Mn$_2$AuZn (P4/mmm, tetragonal)
functional: PBE
remark: not the ground state
magnetic moment per atom: 1.89 Bohr magnetons per atom

LaPt$_2$Si$_2$ (I4/mmm, tetragonal)
functional: PBE
DOS near E$_F$ (about ±0.2 eV): 0.601 states/eV per atom

MgCdO2 (P3m1)
functional: AM05
E$_{form}$: -1.75 eV/atom

fcc indium
functional: LDA
DOS near E$_F$ (about ±0.2 eV): 0.457 states/eV per atom
elastic stiffness constant C$_{11}$: 44.61 GPa
elastic stiffness constant C$_{12}$: 48.89 GPa
elastic stiffness constant C$_{44}$: 8.40 GPa

InGa$_2$Al$_3$Sb$_6$ (Pm, monoclinic)
functional: PBEsol
E$_{form}$: -0.10 eV/atom

Mg$_2$SO (P4/mmm, tetragonal), +1% biaxial strain parallel to (001), zero out-of-plane strain
functional: PBEsol
energy difference ΔE with respect to the unstrained lattice: 1.884 meV/atom
mean in-plane normal stress in the tension-positive convention: 2.299 GPa

InAlBN$_3$ (P3m1, trigonal)
functional: MACE-MPA-0 (machine-learned potential)
average volume per atom: 10.7 Å^3/atom

Zn2SSe (P3m1), -1.2% biaxial strain in the (0001) plane
functional: PET-OMAD-S (machine-learned potential)
energy difference ΔE with respect to the unstrained lattice: 2.642 meV/atom
mean in-plane normal stress in the tension-positive convention: -1.719 GPa

ordered Hf$_{0.25}$Zr$_{0.25}$Ti$_{0.5}$S$_2$ (Pmm2, orthorhombic)
functional: PBEsol
E$_{form}$: -1.33 eV/atom

GeS, sheet
functional: TPSS
conduction band minimum below the vacuum level: 3.14 eV

paraelectric lithium niobate, +3% biaxial strain parallel to (0001), zero out-of-plane strain
functional: PBEsol
energy difference ΔE with respect to the unstrained lattice: 18.64 meV/atom
mean in-plane normal stress in the tension-positive convention: 8.634 GPa

NbRuN$_2$ (P$\bar{6}$, hexagonal), P = 1.5 GPa
functional: PBEsol
cell length a: 5.105 Å
cell parameter along the c axis: 5.702 Å
mass per unit volume: 8.592 g/cc
mean NN distance: 2.010 Å
minimum distance from Nb to its nearest neighbors: 2.126 Å
d$_{max}$ from Nb to its first coordination shell: 2.151 Å